r²SCAN run on Ta8Mn (#139), (210) slab finished: γ_surf = 2.75 J/m²
r²SCAN run on Pd3Sb (#59), (021) slab finished: γ_surf = 1.10 J/m²
r2SCAN+rVV10 run on Cs2TeO4 (#62), (100) slab finished: γ_surf = 0.34 J/m²
r²SCAN run on Ni3Si4 (#166), (10-11) slab, nonmagnetic calculation finished: γ_surf = 1.55 J/m²